crystal  space group  system  method  remark  result
monoclinic Tl$_2$Cu$_2$TiSe$_4$ (thallium copper titanium selenide)  C2/m  -  DFT-PBEsol  -  ΔE$_f$ -0.56 eV atom⁻¹
tetragonal SrAu$_2$P$_2$ (strontium gold phosphide)  I4/mmm  -  DFT-PBEsol  without LO-TO splitting  top zone-centre optical mode 386 cm⁻¹
tetragonal Ag$_2$AlGaS$_4$ (silver aluminum gallium sulfide)  I$\bar{4}$  -  DFT-r2SCAN  -  hole effective mass (harmonic mean over directions) 0.759 m0
cubic Mn$_7$O$_{12}$Sr  -  -3% (001) biaxial strain, out-of-plane dimension fixed  DFT-PBEsol  -  maximum local spin moment 3.652 μB; strain energy 25.48 meV per atom; mean in-plane normal stress in the tension-positive convention -10.53 GPa
trigonal Sc$_3$ZrIn$_2$C$_2$ (scandium zirconium indium carbide)  P$\bar{3}$m1  -  DFT-r2SCAN  -  density of states within about 0.4 eV of the Fermi energy 0.472 states/eV per atom
PbSn4Te5  R-3m  -  DFT-PBEsol  -  mean atomic volume 31.6 Å3/atom
trigonal NaGaW$_2$O$_8$ (sodium gallium tungsten oxide)  P$\bar{3}$m1  -  MS0  -  median energy of optical excitations 8.463 eV
cubic Np$_3$Te$_4$ (neptunium telluride)  I$\bar{4}$3d  -  MACE-MPA-0 (machine-learned potential)  -  ΔE$_f$ -0.74 eV atom⁻¹